First-principles data

When the gas-phase reaction Ir(EtCp)(CO)2 → Ir(CO)2 + EtCp is calculated with CCSD(T)//PBE0-D3(BJ) (remark: not checked against measurements; spin-orbit coupling is treated only roughly), the bond dissociation enthalpy at 298 K is 400.1 kJ/mol.

We ran ωB97M(2)//PBE0-D3(BJ) on the gas-phase reaction AlMe3(OMe2) → AlMe3 + Me2O (remark: this method missed its lab check) and found that its bond dissociation enthalpy at 298 K is 82.7 kJ/mol.

We ran ωB97M-V//PBE0-D3(BJ) on the gas-phase reaction WHCl5 → WCl5 + H (remark: not checked against measurements; spin-orbit coupling is treated only roughly) and found that its bond dissociation enthalpy at 298 K is 129.1 kJ/mol, its ΔGr at 298 K and 1 bar is 98 kJ/mol, its ΔGr at 500 K and 1 bar is 77 kJ/mol and its ΔGr at 700 K and 1 bar is 55 kJ/mol.

When the gas-phase reaction PF5 → PF4 + F is calculated with CCSD(T)//PBE0-D3(BJ), the bond dissociation enthalpy at 298 K is 552.7 kJ/mol.

We ran ωB97M(2)//PBE0-D3(BJ) on the gas-phase reaction In(NiPr2)3 → In(NiPr2)2 + NiPr2 (remark: not checked against measurements) and found that its bond dissociation enthalpy at 298 K is 229.5 kJ/mol.

When the gas-phase reaction LaCp3(CO) → LaCp3 + CO is calculated with CCSD(T)//PBE0-D3(BJ) (remark: not checked against measurements), the bond dissociation enthalpy at 298 K is 38.1 kJ/mol.

We ran ωB97M-V//PBE0-D3(BJ) on the gas-phase reaction PH → P + H and found that its bond dissociation enthalpy at 298 K is 305.5 kJ/mol, its ΔGr at 298 K and 1 bar is 281 kJ/mol, its ΔGr at 500 K and 1 bar is 264 kJ/mol and its ΔGr at 700 K and 1 bar is 246 kJ/mol.

When the gas-phase reaction OsO4 → OsO3 + O is calculated with ωB97M(2)//PBE0-D3(BJ) (remark: not checked against measurements), the bond dissociation enthalpy at 298 K is 437.1 kJ/mol.

When the gas-phase reaction IrCp(vtms)(CO) → IrCp(vtms) + CO (vtms: vinyltrimethylsilane) is calculated with ωB97M-V//PBE0-D3(BJ) (remark: not checked against measurements), the bond dissociation enthalpy at 298 K is 200.3 kJ/mol, the ΔGr at 298 K and 1 bar is 157 kJ/mol, the ΔGr at 500 K and 1 bar is 126 kJ/mol and the ΔGr at 700 K and 1 bar is 96 kJ/mol.

When the gas-phase reaction ZnEt2(SMe2) → ZnEt2 + Me2S is calculated with PBE0-D3(BJ) (remark: not checked against measurements), the bond dissociation enthalpy at 298 K is 30.4 kJ/mol and the molar reaction entropy Δ_rS_m at 298 K and 1 bar is 160 J/(mol K).

When the gas-phase reaction BCl2(iPr-amd) → BCl2 + iPr-amd (iPr-amd: N,N'-diisopropylacetamidinato) is calculated with ωB97M-V//PBE0-D3(BJ) (remark: not checked against measurements), the bond dissociation enthalpy at 298 K is 534.5 kJ/mol, the ΔGr at 298 K and 1 bar is 475 kJ/mol, the ΔGr at 500 K and 1 bar is 432 kJ/mol and the ΔGr at 700 K and 1 bar is 389 kJ/mol.

When the gas-phase reaction SnH → Sn + H is calculated with ωB97M-V//PBE0-D3(BJ) (remark: spin-orbit coupling is treated only roughly), the bond dissociation enthalpy at 298 K is 237.0 kJ/mol, the ΔGr at 298 K and 1 bar is 216 kJ/mol, the ΔGr at 500 K and 1 bar is 201 kJ/mol and the ΔGr at 700 K and 1 bar is 185 kJ/mol.

We ran PBE0-D3(BJ) on the gas-phase reaction YF2 → YF + F (remark: not checked against measurements) and found that its bond dissociation enthalpy at 298 K is 619.1 kJ/mol and its molar reaction entropy Δ_rS_m at 298 K and 1 bar is 103 J/(mol K).

When the gas-phase reaction TiH(NMe2)3 → Ti(NMe2)3 + H is calculated with ωB97M(2)//PBE0-D3(BJ) (remark: not checked against measurements), the bond dissociation enthalpy at 298 K is 292.8 kJ/mol.

When the gas-phase reaction BMeCl2 → BCl2 + Me is calculated with ωB97M(2)//PBE0-D3(BJ) (remark: not checked against measurements), the bond dissociation enthalpy at 298 K is 449.0 kJ/mol.

We ran PBE0-D3(BJ) on the gas-phase reaction Mo(SiMe3)F5 → MoF5 + SiMe3 (remark: not checked against measurements) and found that its bond dissociation enthalpy at 298 K is 135.2 kJ/mol and its molar reaction entropy Δ_rS_m at 298 K and 1 bar is 190 J/(mol K).

When the gas-phase reaction In(NHMe)3 → In(NHMe)2 + NHMe is calculated with PBE0-D3(BJ) (remark: not checked against measurements), the bond dissociation enthalpy at 298 K is 241.7 kJ/mol and the molar reaction entropy Δ_rS_m at 298 K and 1 bar is 175 J/(mol K).

When the gas-phase reaction NiF → Ni + F is calculated with ωB97M(2)//PBE0-D3(BJ) (remark: a ground state's spin is unsure; the program warned about an electronic state), the bond dissociation enthalpy at 298 K is 447.6 kJ/mol.

We ran r2SCAN-D4//PBE0-D3(BJ) on the gas-phase reaction GeCl3(OCH2CF3) → GeCl3 + OCH2CF3 (remark: not checked against measurements) and found that its bond dissociation enthalpy at 298 K is 326.1 kJ/mol.

We ran CCSD(T)//PBE0-D3(BJ) on the gas-phase reaction Si(tBu)(NMe2)3 → Si(NMe2)3 + tBu and found that its bond dissociation enthalpy at 298 K is 337.3 kJ/mol.

When the gas-phase reaction Ti(CH2tBu)(NMe2)3 → Ti(NMe2)3 + CH2tBu is calculated with ωB97M-V//PBE0-D3(BJ), the bond dissociation enthalpy at 298 K is 250.0 kJ/mol, the ΔGr at 298 K and 1 bar is 188 kJ/mol, the ΔGr at 500 K and 1 bar is 145 kJ/mol and the ΔGr at 700 K and 1 bar is 103 kJ/mol.

We ran ωB97M-V//PBE0-D3(BJ) on the gas-phase reaction Zr(iBu)4 → Zr(iBu)3 + iBu (remark: not checked against measurements) and found that its bond dissociation enthalpy at 298 K is 306.1 kJ/mol, its ΔGr at 298 K and 1 bar is 245 kJ/mol, its ΔGr at 500 K and 1 bar is 201 kJ/mol and its ΔGr at 700 K and 1 bar is 157 kJ/mol.

When the gas-phase reaction AlBr3(NMe3) → AlBr3 + NMe3 is calculated with ωB97M-V//PBE0-D3(BJ) (remark: this method missed its lab check), the bond dissociation enthalpy at 298 K is 178.8 kJ/mol, the ΔGr at 298 K and 1 bar is 126 kJ/mol, the ΔGr at 500 K and 1 bar is 89 kJ/mol and the ΔGr at 700 K and 1 bar is 53 kJ/mol.

We ran ωB97M(2)//PBE0-D3(BJ) on the gas-phase reaction Si(NEt2)4 → Si(NEt2)3 + NEt2 (remark: not checked against measurements) and found that its bond dissociation enthalpy at 298 K is 418.2 kJ/mol.